First-principles data

Within r²SCAN+rVV10, GeSc2Se5 in P-1 is found to have a mass density of 4.55 g cm⁻³, an energy relative to the most stable decomposition products of 17 meV atom⁻¹ and an E_coh of 4.58 eV per atom.
Br2Xe in P4/m was studied in r²SCAN+rVV10, where its mass density equals 3.82 g cm⁻³ and its E_coh equals 1.03 eV per atom.
tin molybdenum oxide (SnMo2O7) in Pnna was studied in r²SCAN+rVV10, where its mass density equals 6.06 g cm⁻³, its energy relative to the most stable decomposition products equals 62 meV atom⁻¹, its E_coh equals 5.56 eV per atom and its total density of states (TDOS) at EF equals 0.28 per eV per atom.
Within r2SCAN meta-GGA, zinc manganese oxide (ZnMnO2) in P3m1 is found to have a mass density of 5.11 g cm⁻³, an energy relative to the most stable decomposition products of 21 meV atom⁻¹ and an E_coh of 4.35 eV per atom.
Within r²SCAN+rVV10, MgSe5Si2 in P1 is found to have a mass density of 3.87 g cm⁻³, an energy relative to the most stable decomposition products of 32 meV atom⁻¹ and an E_coh of 3.85 eV per atom.
TlPd2TiO5 in P21/c was studied in r2SCAN meta-GGA, where its mass density equals 7.86 g cm⁻³, its energy relative to the most stable decomposition products equals 94 meV atom⁻¹, its E_coh equals 4.75 eV per atom and its total density of states (TDOS) at EF equals 0.13 per eV per atom.
Within r²SCAN+rVV10, Pd2S in Immm is found to have a mass density of 8.72 g cm⁻³, an energy relative to the most stable decomposition products of 280 meV atom⁻¹, an E_coh of 4.05 eV per atom and a total density of states (TDOS) at EF of 0.47 per eV per atom.
Within r2SCAN meta-GGA, intermetallic NbFe6Al5 in P2/m is found to have a mass density of 6.08 g cm⁻³, an energy relative to the most stable decomposition products of 100 meV atom⁻¹, an E_coh of 4.55 eV per atom and a total density of states (TDOS) at EF of 0.41 per eV per atom.
intermetallic MnCo2Al8 in Cmmm was studied in r2SCAN meta-GGA, where its mass density equals 3.60 g cm⁻³, its energy relative to the most stable decomposition products equals 176 meV atom⁻¹, its E_coh equals 3.93 eV per atom and its total density of states (TDOS) at EF equals 0.33 per eV per atom.
half-Heusler FeTeTi was studied in r2SCAN meta-GGA, where its mass density equals 7.70 g cm⁻³, its energy relative to the most stable decomposition products equals 150 meV atom⁻¹ and its E_coh equals 4.28 eV per atom.
Within r2SCAN meta-GGA, intermetallic Ca2NiAg in Imma is found to have a mass density of 4.21 g cm⁻³, an energy relative to the most stable decomposition products of 41 meV atom⁻¹, an E_coh of 3.09 eV per atom and a total density of states (TDOS) at EF of 0.51 per eV per atom.
Within r2SCAN meta-GGA, CuGaAl2PN5 in P1 is found to have a mass density of 4.66 g cm⁻³, an energy relative to the most stable decomposition products of 66 meV atom⁻¹ and an E_coh of 4.99 eV per atom.
Within r2SCAN meta-GGA, calcium zirconium arsenide (Ca3Zr4As3) in Cmcm is found to have a mass density of 5.02 g cm⁻³, an energy relative to the most stable decomposition products of 72 meV atom⁻¹, an E_coh of 4.72 eV per atom and a total density of states (TDOS) at EF of 0.31 per eV per atom.
indium tantalum oxide (In2Ta2O5) in C2/m was studied in r2SCAN meta-GGA, where its mass density equals 6.24 g cm⁻³, its energy relative to the most stable decomposition products equals 213 meV atom⁻¹, its E_coh equals 6.07 eV per atom and its total density of states (TDOS) at EF equals 0.34 per eV per atom.
TaSiN3 in C2/c was studied in r2SCAN meta-GGA, where its mass density equals 7.76 g cm⁻³, its energy relative to the most stable decomposition products equals 136 meV atom⁻¹ and its E_coh equals 6.54 eV per atom.
titanium gallium boride (Ti4GaB6) in Pmmm was studied in r2SCAN meta-GGA, where its mass density equals 5.05 g cm⁻³, its energy relative to the most stable decomposition products equals 39 meV atom⁻¹, its E_coh equals 6.31 eV per atom and its total density of states (TDOS) at EF equals 0.31 per eV per atom.
SiS2 in P21/c was studied in vdW-DF-cx, where its mass density equals 2.26 g cm⁻³ and its energy relative to the most stable decomposition products equals -416 meV atom⁻¹. In experiments on SiS2 (orthorhombic, Ibam), the density is 2.02 g/cm³.
Within r2SCAN meta-GGA, hafnium germanide (HfGe) in Cmcm (spin-unpolarized) is found to have a mass density of 11.51 g cm⁻³, an E_coh of 5.79 eV per atom and a total density of states (TDOS) at EF of 0.30 per eV per atom.
Within r²SCAN+U, Ge3MoO6 in Pmn21 is found to have a mass density of 6.25 g cm⁻³, an energy relative to the most stable decomposition products of 104 meV atom⁻¹ and a total density of states (TDOS) at EF of 0.09 per eV per atom.
Within r2SCAN meta-GGA, TiGaSn in Pmmm is found to have a mass density of 6.09 g cm⁻³, an energy relative to the most stable decomposition products of 153 meV atom⁻¹, an E_coh of 3.82 eV per atom and a total density of states (TDOS) at EF of 0.38 per eV per atom.
Within r²SCAN+rVV10, Ag2Cd4Hg8Pd4S3 in P-4m2 is found to have a mass density of 10.47 g cm⁻³, an E_coh of 2.38 eV per atom and a total density of states (TDOS) at EF of 0.224 per eV per atom.
silver copper selenide (AgCu2Se2) in P-4m2 was studied in r²SCAN+rVV10, where its mass density equals 6.57 g cm⁻³, its energy relative to the most stable decomposition products equals 62 meV atom⁻¹, its E_coh equals 3.46 eV per atom and its total density of states (TDOS) at EF equals 0.48 per eV per atom.
GdZrO4 in P-1 was studied in r2SCAN meta-GGA, where its mass density equals 6.29 g cm⁻³, its energy relative to the most stable decomposition products equals 71 meV atom⁻¹ and its E_coh equals 6.89 eV per atom.
intermetallic NbPdZn2 in P4mm was studied in r2SCAN meta-GGA, where its mass density equals 9.15 g cm⁻³, its energy relative to the most stable decomposition products equals 57 meV atom⁻¹, its E_coh equals 3.70 eV per atom and its total density of states (TDOS) at EF equals 0.38 per eV per atom.
ZnAt2 in P-3m1 was studied in r2SCAN meta-GGA, where its mass density equals 7.33 g cm⁻³ and its energy relative to the most stable decomposition products equals 124 meV atom⁻¹.
Within r²SCAN+rVV10, Ga2SnO3 in P21/m is found to have a mass density of 5.81 g cm⁻³, an energy relative to the most stable decomposition products of 303 meV atom⁻¹ and an E_coh of 4.50 eV per atom.
Within r2SCAN meta-GGA, intermetallic W3Al in Pm-3n is found to have a mass density of 15.66 g cm⁻³, an energy relative to the most stable decomposition products of -13 meV atom⁻¹, an E_coh of 6.97 eV per atom and a total density of states (TDOS) at EF of 0.39 per eV per atom.
intermetallic HfV6Rh in P1 was studied in r2SCAN meta-GGA, where its mass density equals 8.48 g cm⁻³, its energy relative to the most stable decomposition products equals 41 meV atom⁻¹, its E_coh equals 5.19 eV per atom and its total density of states (TDOS) at EF equals 0.91 per eV per atom.
Within r2SCAN meta-GGA, intermetallic CrAgAl2 in P4/mmm is found to have a mass density of 5.88 g cm⁻³, an energy relative to the most stable decomposition products of 84 meV atom⁻¹, an E_coh of 3.47 eV per atom and a total density of states (TDOS) at EF of 0.24 per eV per atom.
Within r²SCAN+rVV10, GeO12Pr2PtRu2 in P312 is found to have a mass density of 6.70 g cm⁻³ and an energy relative to the most stable decomposition products of 12 meV atom⁻¹.
AgAsCu2S4 in Pmn21 was studied in r2SCAN meta-GGA, where its mass density equals 4.67 g cm⁻³, its energy relative to the most stable decomposition products equals 21 meV atom⁻¹ and its E_coh equals 3.41 eV per atom.
cesium silver hafnium fluoride (Cs2Ag3HfF12) in C2 was studied in r2SCAN meta-GGA, where its mass density equals 4.72 g cm⁻³, its energy relative to the most stable decomposition products equals 36 meV atom⁻¹ and its E_coh equals 3.98 eV per atom.